DFT results

Calculations on CHCCC(ads) → CCCC(ads) + H(ads) on RuAl(110) with mixed Al/Ru termination with RPBE//rev-vdW-DF2 (remark: not checked against measurements) yield a reaction energy (each species adsorbed separately) of -0.01 eV.